| crystal | symmetry | system | method | remark | energy of formation [eV] |
|---|---|---|---|---|---|
| Heusler TiCu2In | Fm-3m | neutral Ti-on-In antisite, 32-atom cell, from the pure elements | MACE-MPA-0 (machine-learned potential) | - | 0.65 |
| orthorhombic CrAl | Imma | Al_Cr^{×}, 36-atom supercell, Al-rich conditions | DFT (PBEsol) | doubtful: the cells may be in different spin or electronic states, so their differences needn't come from the stated change | 0.19 |
| hexagonal MoSeTe | P63mc | V_Mo^{×}, 24-site supercell, all Δμ = 0 relative to the elemental phases | HSE06 hybrid DFT | doubtful: it includes the strain energy of another functional's geometry | 4.49 |
| hexagonal Co2Al5 | P63/mmc | Co_Al^{×} (next to 8 Al and 4 Co), 28-atom supercell, Co-rich conditions | r2SCAN meta-GGA | - | 0.33 |
| tetragonal Ti4IrRh | P4/mmm | Rh_Ir^{×}, 24-site supercell, all Δμ = 0 relative to the elemental phases | HSE06 hybrid DFT | doubtful: it includes the strain energy of another functional's geometry | 0.25 |
| tetragonal RuCuAl4 | I4/mmm | Al_Ru^{×}, 24-site supercell, all Δμ = 0 relative to the elemental phases | r2SCAN+rVV10 | - | 2.78 |
| monoclinic ZrNbNO3 | P21 | V_O^{×} (next to 1 Nb and 2 Zr), 24-site supercell, all Δμ = 0 relative to the elemental phases | r2SCAN meta-GGA | - | 5.71 |
| trigonal Ta2NbWCo8 | P3m1 | Nb_Ta^{×} (next to 12 Co, 3 Ta and 1 W), 36-site supercell, all Δμ = 0 relative to the elemental phases | DFT (PBEsol) | - | 0.19 |
| rhombohedral Hf2Zr2MoC5 | R3m | V_Zr^{×} (site 2 of 2), 30-site supercell, all Δμ = 0 relative to the elemental phases | DFT (PBEsol) | - | 9.40 |
| hexagonal Ti4InN2S | P-6m2 | V_S^{×}, 32-site supercell, all Δμ = 0 relative to the elemental phases | MS-PBEl | doubtful: it includes the strain energy of another functional's geometry | 3.08 |
| trigonal La9In3O2 | P-3m1 | V_La^{×} (13-fold site), 28-site supercell, all Δμ = 0 relative to the elemental phases | r2SCAN meta-GGA | - | 1.23 |
| tetragonal CaRuIrSi2 | I-4m2 | Si_Ru^{×}, 25-site supercell, all Δμ = 0 relative to the elemental phases | DFT (PBEsol) | - | 1.73 |
| orthorhombic In7GaP4As4 | Pmm2 | V_In^{×} (site 2 of 4), 32-site supercell, all Δμ = 0 relative to the elemental phases | r2SCAN meta-GGA | doubtful | 3.97 |
| monoclinic TaW2MoS8 | Cm | Mo_W^{×} (site 2 of 2), 24-site supercell, all Δμ = 0 relative to the elemental phases | vdW-DF | doubtful: it includes the strain energy of another functional's geometry | -0.25 |
| monoclinic Mg2Cd3ZnSe6 | Cm | V_Mg^{×} (site 1 of 2), 36-site supercell, all Δμ = 0 relative to the elemental phases | r2SCAN meta-GGA | - | 5.42 |
| tetragonal Sr2Ir3AgSn4 | P-4m2 | Ag_Sn^{×} (site 1 of 3), 30-site supercell, all Δμ = 0 relative to the elemental phases | r2SCAN+SOC | doubtful: it includes the strain energy of another functional's geometry | 1.50 |
| WPt6Au | P4/mmm | neutral W-on-Au antisite, 32-atom cell, from the pure elements | mBEEF | doubtful: it includes the strain energy of another functional's geometry | -0.37 |
| trigonal CsRbHgF6 | P3m1 | V_F^{×} (3-fold site), 27-site supercell, all Δμ = 0 relative to the elemental phases | HSE06 hybrid DFT | doubtful: it includes the strain energy of another functional's geometry | -1.27 |
| trigonal Hf4ZrS2Se8 | P3m1 | V_Se^{×} (site 5 of 8), 45-site supercell, all Δμ = 0 relative to the elemental phases | rVV10 | - | 3.04 |
| MgZr3Rh4 | R-3m | neutral Mg-on-Rh antisite (14-fold site), 32-atom cell, from the pure elements | PET-OMAD-S (machine-learned potential) | - | 1.92 |
| Au7CuAl2 | I4/mmm | neutral Al vacancy, 30-atom cell, from the pure elements | DFT (PBEsol) | - | 1.66 |
| trigonal LiSr3Ru2O9 | P-3 | H_i^{×}, 45-site supercell, all Δμ = 0 relative to the elemental phases | r2SCAN-L | doubtful: it includes the strain energy of another functional's geometry | -0.64 |
| monoclinic CdZn5S6 | Cm | V_Zn^{×} (site 4 of 5), 24-site supercell, all Δμ = 0 relative to the elemental phases | PBEsol+D3(BJ) | doubtful: it includes the strain energy of another functional's geometry | 4.28 |
| orthorhombic CdZnGeO4 | Cmcm | V_O^{×} (4-fold site), 28-site supercell, all Δμ = 0 relative to the elemental phases | HSE06 hybrid DFT | - | 3.76 |
| monoclinic Li3HTeO4 | P21/m | Li_Te^{×}, 36-site supercell, all Δμ = 0 relative to the elemental phases | DFT-LDA | doubtful: it includes the strain energy of another functional's geometry | 5.47 |
| orthorhombic Sr5Sn3 | Fmmm | H_i^{×}, 32-atom supercell, Sn-rich conditions | BEEF-vdW | doubtful: it includes the strain energy of another functional's geometry | -0.76 |
| tetragonal Mg2FeRh4Ge | P4/mmm | Ge_Fe^{×}, 32-site supercell, all Δμ = 0 relative to the elemental phases | r2SCAN+rVV10 | - | -1.11 |
| V2Fe3Ge | P63/mmc | neutral V vacancy, 36-atom cell, from the pure elements | BEEF-vdW | doubtful: it includes the strain energy of another functional's geometry | 2.80 |
| orthorhombic Ti2PtPd | Cmmm | V_Ti^{×}, 32-site supercell, all Δμ = 0 relative to the elemental phases | HSE06 hybrid DFT | doubtful: it includes the strain energy of another functional's geometry | 1.66 |
| orthorhombic Sn3Ge2Si3 | Pmm2 | Cu_i^{×}, 32-site supercell, all Δμ = 0 relative to the elemental phases | AM05 | doubtful: it includes the strain energy of another functional's geometry | 1.48 |
| InAlNSb | P3m1 | neutral In vacancy, 36-atom cell, from the pure elements | MS-PBEl | doubtful: it includes the strain energy of another functional's geometry | 0.91 |
| K2NbRuO6 | Fm-3m | neutral K vacancy, 30-atom cell, from the pure elements | MACE-MPA-0 (machine-learned potential) | - | 3.40 |